Calculated properties

| Formula | Case | Method | Cu–S distance [angstrom] |
|---|---|---|---|
| gaseous CuS⁻ | singlet, anion of: copper monosulfide | ωB97X-D3(BJ) | 2.051 |